{"formula": "Sb4Se3Te3", "sg": "Pm", "case": "-3% uniaxial strain along [100], other dimensions held", "xc": "PBE+D3(BJ)", "strain energy per atom [meV per atom]": 4.910, "stress along the uniaxial loading direction (positive for tension) [GPa]": -1.827}
{"formula": "Al2InN3", "sg": "No. 164", "case": "(0001) biaxial strain, ε = -2%", "xc": "PET-OMat-S (machine-learned potential)", "strain energy per atom [meV per atom]": 12.95, "mean in-plane stress σ∥ (positive = tensile) [GPa]": -10.87}
{"formula": "LaMnFeGe2", "sg": "No. 119", "case": "ε_[110] = +4.5%, uniaxial", "xc": "MACE-MPA-0 (machine-learned potential)", "strain energy per atom [meV per atom]": 9.799, "stress along the uniaxial loading direction (positive for tension) [GPa]": 3.646}
{"formula": "CdZn5SeTe5", "sg": "No. 156", "case": "(11-20) biaxial strain, ε = +2.4%", "xc": "PET-OMAD-S (machine-learned potential)", "strain energy per atom [meV per atom]": 8.727, "mean in-plane stress σ∥ (positive = tensile) [GPa]": 2.045}
{"formula": "Fe7Co", "sg": "No. 229", "case": "(001) biaxial strain, ε = -1.2%", "xc": "PBEsol", "remark": "doubtful", "strain energy per atom [meV per atom]": 3.439}
{"formula": "ordered AlSb0.75As0.25", "sg": "No. 38", "case": "(001) biaxial strain, ε = -0.8%", "xc": "PBE+D3", "strain energy per atom [meV per atom]": 0.991, "mean in-plane stress σ∥ (positive = tensile) [GPa]": -0.713}
{"formula": "LaSnAlTiO6", "sg": "F-43m", "case": "+2% uniaxial strain along [111]", "xc": "SCAN", "strain energy per atom [meV per atom]": -19.75, "stress along the uniaxial loading direction (positive for tension) [GPa]": 1.840}
{"formula": "In3Cu5O4", "sg": "No. 5", "case": "(001) biaxial strain, ε = -1%", "xc": "r2SCAN", "strain energy per atom [meV per atom]": 0.275, "mean in-plane stress σ∥ (positive = tensile) [GPa]": -0.276}
{"formula": "PbSi5N8", "sg": "No. 166", "case": "(0001) biaxial strain, ε = +3%", "xc": "PBEsol", "strain energy per atom [meV per atom]": 30.75, "mean in-plane stress σ∥ (positive = tensile) [GPa]": 16.59}
{"formula": "ordered W0.5Mo0.5O3", "sg": "No. 99", "case": "+2% equibiaxial strain in (001), other strain components zero", "xc": "PET-OMAD-S (machine-learned potential)", "strain energy per atom [meV per atom]": 16.23, "mean in-plane stress σ∥ (positive = tensile) [GPa]": 9.036}
{"formula": "B2 RuAl", "sg": "Pm-3m", "case": "+0.75% biaxial strain in the (111) plane", "xc": "PET-MAD-S 1.6 (machine-learned potential)", "strain energy per atom [meV per atom]": 1.822, "mean in-plane stress σ∥ (positive = tensile) [GPa]": 2.930}
{"formula": "2H-tungsten diselenide", "sg": "No. 194", "case": "(0001) biaxial strain, ε = -2.4%", "xc": "PET-OMat-S+D3(BJ) (machine-learned potential)", "strain energy per atom [meV per atom]": 16.73, "mean in-plane stress σ∥ (positive = tensile) [GPa]": -5.768}
{"formula": "AgAsO3", "sg": "No. 15", "case": "+5.4% [100]/[010] shear strain", "xc": "r2SCAN", "remark": "doubtful: it includes the strain energy of another functional's geometry", "strain energy per atom [meV per atom]": 0.770}
{"formula": "MgSiO3 (magnesium metasilicate)", "sg": "No. 155", "case": "ε_[1-100] = +2.4%, uniaxial", "xc": "PBE", "strain energy per atom [meV per atom]": 4.124, "stress along the uniaxial loading direction (positive for tension) [GPa]": 6.300}
{"formula": "FeB-type YPt", "case": "ε_[001] = -1.2%, uniaxial", "xc": "PET-MAD-S 1.6 (machine-learned potential)", "strain energy per atom [meV per atom]": 0.757, "stress along the uniaxial loading direction (positive for tension) [GPa]": -0.951}
{"formula": "HfNb2CN2", "sg": "P3m1", "case": "+3% biaxial strain in the (0001) plane, other dimensions held", "xc": "SevenNet-0 (machine-learned potential)", "strain energy per atom [meV per atom]": 39.02, "mean in-plane stress σ∥ (positive = tensile) [GPa]": 17.02}
{"formula": "cubic SrTiO3", "sg": "Pm-3m", "case": "+3% biaxial strain in the (001) plane, other dimensions held", "xc": "PET-OMAD-S (machine-learned potential)", "strain energy per atom [meV per atom]": 25.67, "mean in-plane stress σ∥ (positive = tensile) [GPa]": 10.84}
{"formula": "SnBr2 (tin(II) bromide)", "sg": "No. 62", "case": "(001) biaxial strain, ε = -2.4%", "xc": "vdW-DF-C09", "strain energy per atom [meV per atom]": 3.632, "mean in-plane stress σ∥ (positive = tensile) [GPa]": -0.849}
{"formula": "SnO2 (tin dioxide)", "sg": "No. 87", "case": "ε_[001] = -1.6%, uniaxial", "xc": "PBE", "strain energy per atom [meV per atom]": 3.033, "stress along the uniaxial loading direction (positive for tension) [GPa]": -3.782}
{"formula": "Mg2SnBr6", "case": "sheet, both in-plane lattice constants changed by +3%", "xc": "SevenNet-0 (machine-learned potential)", "strain energy per atom [meV per atom]": 7.975, "average in-plane stress (tensile positive) [N/m]": 0.844}
{"formula": "HfZrTiSiO8", "sg": "No. 3", "case": "(100) biaxial strain, ε = +2%", "xc": "MACE-MPA-0+D3(BJ) (machine-learned potential)", "strain energy per atom [meV per atom]": 6.866, "mean in-plane stress σ∥ (positive = tensile) [GPa]": 4.566}
{"formula": "L11 NiCu", "sg": "No. 166", "case": "ε_[0001] = +3%, uniaxial", "xc": "PET-OMat-S (machine-learned potential)", "strain energy per atom [meV per atom]": 8.284, "stress along the uniaxial loading direction (positive for tension) [GPa]": 7.821}
{"formula": "HgZn3Se2Te2", "sg": "Pmm2", "case": "-1% biaxial strain in the (001) plane", "xc": "r2SCAN", "strain energy per atom [meV per atom]": 1.155, "mean in-plane stress σ∥ (positive = tensile) [GPa]": -0.668}
{"formula": "ordered LiCl0.5Br0.5", "sg": "No. 166", "case": "+1.5% [1-100]/[0001] shear strain", "xc": "PET-OMat-S (machine-learned potential)", "strain energy per atom [meV per atom]": 0.208, "shearing stress (τ) [GPa]": 0.235}
{"formula": "Ti3Pt2CuAl6", "sg": "No. 44", "case": "(010) biaxial strain, ε = +2%", "xc": "EAM (force field)", "strain energy per atom [meV per atom]": 3.805, "mean in-plane stress σ∥ (positive = tensile) [GPa]": 1.744}
{"formula": "β-diniobium nitride", "sg": "No. 162", "case": "(0001) biaxial strain, ε = +1.2%", "xc": "PET-OMAD-S (machine-learned potential)", "strain energy per atom [meV per atom]": 3.648, "mean in-plane stress σ∥ (positive = tensile) [GPa]": 3.635}
{"formula": "Ba3ZrHf2O9", "sg": "No. 123", "case": "ε_[001] = +3%, uniaxial", "xc": "PET-MAD-S 1.6+D3(BJ) (machine-learned potential)", "strain energy per atom [meV per atom]": 11.08, "stress along the uniaxial loading direction (positive for tension) [GPa]": 7.745}
{"formula": "Mn3AgN", "sg": "No. 115", "case": "(001) biaxial strain, ε = +1%", "xc": "PET-OMat-S (machine-learned potential)", "remark": "doubtful", "strain energy per atom [meV per atom]": 1.370, "mean in-plane stress σ∥ (positive = tensile) [GPa]": 1.686}
{"formula": "MgZnSn4O10", "sg": "No. 38", "case": "(001) biaxial strain, ε = +2%", "xc": "PBEsol", "strain energy per atom [meV per atom]": 7.568, "mean in-plane stress σ∥ (positive = tensile) [GPa]": 4.743}
{"formula": "rhombohedral antimony", "case": "(0001) biaxial strain, ε = +1%", "xc": "PBEsol", "strain energy per atom [meV per atom]": 1.789, "mean in-plane stress σ∥ (positive = tensile) [GPa]": 0.957}
{"formula": "Sn2GeTe3", "sg": "No. 164", "case": "(0001) biaxial strain, ε = +1%", "xc": "PBEsol", "remark": "doubtful", "strain energy per atom [meV per atom]": 0.663}
{"formula": "Ti4CoNiCu2", "sg": "No. 99", "case": "(110) biaxial strain, ε = +1.2%", "xc": "EAM (force field)", "strain energy per atom [meV per atom]": 2.782, "mean in-plane stress σ∥ (positive = tensile) [GPa]": 2.483}